Calculated properties

Q: What does optB88-vdW give for Au2AgPd3In2 (C222)?
A: The mean density of states in a window of roughly ±0.2 eV centred on E<sub>F</sub> is 0.349 states/eV per atom.

Task: estimate the SG4 result for Cu<sub>3</sub>ScMg<sub>2</sub> (P4/mmm).
Answer: mean density of states in a window of roughly ±0.2 eV centred on E<sub>F</sub> 0.459 states/eV per atom

Task: estimate the r2SCAN+rVV10 result for CaLaRuNi (Amm2).
Answer: mean density of states in a window of roughly ±0.2 eV centred on E<sub>F</sub> 0.988 states/eV per atom and Fermi velocity averaged over the Fermi surface 2.193 10⁵ m/s

Q: What does SCAN+rVV10 give for NiAs-type ScTe?
A: The mean density of states in a window of roughly ±0.2 eV centred on E<sub>F</sub> is 0.701 states/eV per atom and the Fermi velocity averaged over the Fermi surface is 3.677 10⁵ m/s.

Task: estimate the r²SCAN result for Ti2AlN (P63/mmc) (-2% uniaxial strain along [1-100]).
Answer: mean density of states in a window of roughly ±0.2 eV centred on E<sub>F</sub> 0.450 states/eV per atom, ΔE vs. the undeformed cell 5.112 meV per atom and uniaxial stress (tension positive) -6.340 GPa

Q: What does r2SCAN+SOC give for La2PdCuGe2 (P-6m2)?
A: The mean density of states in a window of roughly ±0.2 eV centred on E<sub>F</sub> is 0.488 states/eV per atom.

Task: estimate the GGA-PBEsol result for Zn<sub>2</sub>RuZr<sub>3</sub> (P4/mmm).
Answer: mean density of states in a window of roughly ±0.2 eV centred on E<sub>F</sub> 0.458 states/eV per atom, modulus of rigidity (Hill average) 51.52 GPa, Young's modulus E in the Hill approximation 137.5 GPa, elastic tensor component C<sub>11</sub> 195.4 GPa, elastic tensor component C<sub>12</sub> 120.3 GPa and elastic tensor component C<sub>13</sub> 113.9 GPa

Task: estimate the WC result for NaSe<sub>2</sub>F<sub>2</sub> (C2/m).
Answer: mean density of states in a window of roughly ±0.2 eV centred on E<sub>F</sub> 0.090 states/eV per atom

Q: What does vdW-DF2 give for Ni<sub>2</sub>Nb<sub>3</sub>Ta (Amm2) (-2.4% (100) biaxial strain, out-of-plane dimension fixed)?
A: The mean density of states in a window of roughly ±0.2 eV centred on E<sub>F</sub> is 0.773 states/eV per atom.

Q: What does LDA give for PdIr (R-3m)?
A: The mean density of states in a window of roughly ±0.2 eV centred on E<sub>F</sub> is 1.295 states/eV per atom, the Fermi velocity averaged over the Fermi surface is 4.577 10⁵ m/s, the Drude plasma energy ħω_p averaged over directions is 8.060 eV, the ω<sub>p</sub> (basal plane) is 7.944 eV, the Drude plasma frequency for light polarized along c is 8.287 eV and the ⟨ρλ⟩ (orientational average) is 4.491 10⁻¹⁶ Ω m².

Task: estimate the HSE result for Ti<sub>3</sub>Te (Pm-3m).
Answer: mean density of states in a window of roughly ±0.2 eV centred on E<sub>F</sub> 0.861 states/eV per atom

Q: What does HSE give for Pt2As (Immm) (on the lattice of Ni2As)?
A: The mean density of states in a window of roughly ±0.2 eV centred on E<sub>F</sub> is 0.276 states/eV per atom and the Fermi velocity averaged over the Fermi surface is 9.628 10⁵ m/s.

Task: estimate the mBEEF result for NiPt<sub>2</sub>Ru<sub>3</sub> (P4/mmm) (+0.75% biaxial strain parallel to (100)).
Answer: mean density of states in a window of roughly ±0.2 eV centred on E<sub>F</sub> 1.119 states/eV per atom, ΔE vs. the undeformed cell 2.654 meV per atom and ⟨σ<sub>∥</sub>⟩ (tension positive) 3.859 GPa

Task: estimate the LDA result for RuPd<sub>2</sub>Sc<sub>3</sub> (P4/mmm).
Answer: mean density of states in a window of roughly ±0.2 eV centred on E<sub>F</sub> 0.537 states/eV per atom

Task: estimate the HSE result for NiAs-type TiSe (+2% (11-20) biaxial strain, out-of-plane dimension fixed).
Answer: mean density of states in a window of roughly ±0.2 eV centred on E<sub>F</sub> 0.335 states/eV per atom, ΔE vs. the undeformed cell 12.00 meV per atom and ⟨σ<sub>∥</sub>⟩ (tension positive) 5.738 GPa

Q: What does r2SCAN-L give for In<sub>2</sub>Te (P-3m1)?
A: The mean density of states in a window of roughly ±0.2 eV centred on E<sub>F</sub> is 0.269 states/eV per atom.